Simulation summary

Within HISS, Sc2AuGa3 (P3m1) is found to have a volume of 18.2 Å³ per atom. Ni3PdAg (C2/c) was studied in HSE06, where its volume equals 13.9 Å³ per atom. CaO₅SnTi (C2/c) was studied in r2SCAN+D3(BJ)-ATM, where its computed band gap equals 2.83 eV. AlBrFI (R3m) was studied in DD-PBE0, where its computed min. direct gap equals 2.560 eV. Within PBEsol, ZnNbPt2 (P4/mmm) is found to have a volume of 14.9 Å³ per atom. Within rVV10+SOC, HfSe₂Te₂V (P6̄m2) (on the lattice of HfMoSe2Te2) is found to have a net spin moment of 0.18 μB per atom. Within r2SCAN, PtSSe₃Zr (Pm) (on the lattice of TiPtSSe3) is found to have a computed band gap of 0.21 eV. AuIr₃ (R3̄m) (+2% biaxial strain in the (0001) plane) was studied in SevenNet-0 (machine-learned potential) (remark: without LO-TO splitting), where its ω_max(Γ) equals 150 1/cm. Within r2SCAN, Cu2AgAl3O6 (C2/m) is found to have a B_0 of 183 GPa. Cu₂MnNi (I4/mmm) (on the lattice of MnPtCu2) was studied in PBEsol, where its DOS within ~0.2 eV of E_F equals 0.479 states/eV per atom, its average Fermi velocity equals 4.938 10⁵ m/s, its spin polarization near the Fermi level equals -23.36 % and its max. atomic spin moment m_s equals 3.676 Bohr magnetons. Within PET-OMAD-S (machine-learned potential), CdHgSe₄Zn₂ (P4̄2m) (remark: without LO-TO splitting) is found to have an ω_max(Γ) of 203 1/cm. antiperovskite ILi₃O was studied in HSE06+BSE, where its index of refraction at 589 nm (excitons included) equals 2.203. Within BLYP, PtCu3 (Pm-3m) (+1% uniaxial strain along [110]) (remark: without LO-TO splitting) is found to have an ω_max(Γ) of 216 1/cm. NbPd₂Pt (I4/mmm) was studied in RPA@r2SCAN, where its enthalpy of mixing ΔH_mix from the I4/mmm end members NbPd₃ and NbPt₃ equals -1.905 meV per atom. LaZn5P (P4/mmm) was studied in PBEsol, where its lowest ω_opt(Γ) (< 0 if imaginary) equals -106.8 1/cm. Within DD-r2SCANH, H₂ILa (P3̄m1) (+1.8% shear strain between [11-20] and [0001]) is found to have a computed band gap of 3.66 eV. monoclinic Ag₂CO₃ was studied in HSE06, where its computed min. direct gap equals 2.700 eV. Cd₃MgS₃Se (P3m1) (-2.4% biaxial strain in the (0001) plane) was studied in HSE06, where its computed min. direct gap equals 1.917 eV. AlRu₃Ti₂ (P4/mmm) (+1.2% biaxial strain in the (001) plane) was studied in r2SCAN, where its lattice strain Δd/d_0 of the (001) planes equals -0.727 %. CKP (Cc) was studied in PBEsol, where its highest phonon frequency at q = 0 for the cell used in the calculation equals 1218 1/cm. AlCu₂InOSe₃ (P1) was studied in PBEsol, where its volume equals 19.4 Å³ per atom. Within optB86b-vdW, C₂SeSnTi₄ (P6̄m2) is found to have a DOS within ~0.2 eV of E_F of 0.456 states/eV per atom. AgCaPt₄ (F4̄3m) was studied in PET-MAD-S 1.6 (machine-learned potential), where its volume equals 17.9 Å³ per atom. Within vdW-DF3-opt2, Rb2SF4Br2 (I4/mmm) is found to have a G_H of 3.89 GPa, a Young's modulus (Voigt–Reuss–Hill average) of 10.90 GPa, a second-order elastic constant C11 of 33.20 GPa, a second-order elastic constant C12 of 9.33 GPa and a second-order elastic constant C13 of 12.79 GPa. Within HSE03, Te (P3121) is found to have a computed band gap of 0.73 eV. When Te (P3121) is measured, the band gap is 0.32 eV (298 K). Within vdW-DF, Mg3Ca (Fm-3m) is found to have a volume of 26.4 Å³ per atom. Within r2SCAN, HfO₆Ti₂ (C2) is found to have a computed band gap of 3.04 eV. Within HSE06, BaN₃Re (Cmcm) is found to have a DOS within ~0.2 eV of E_F of 0.251 states/eV per atom. Within PBEsol, Al₅Zn₃ (R3̄m) is found to have a B_0 of 84 GPa. Within r2SCAN, BiGa₂In₂P₃ (R3m) is found to have a volume of 25.8 Å³ per atom. Within HSE06, Ca₄GeSe₅ (I4) is found to have a volume of 25.8 Å³ per atom. Within HSE06, CoGe₂ (Cmce) (+1.5% biaxial strain in the (001) plane, other dimensions held) is found to have a DOS within ~0.4 eV of E_F of 0.275 states/eV per atom, an elastic strain energy of 6.682 meV per atom and a half-trace of the in-plane stress tensor (compression negative) of 4.915 GPa.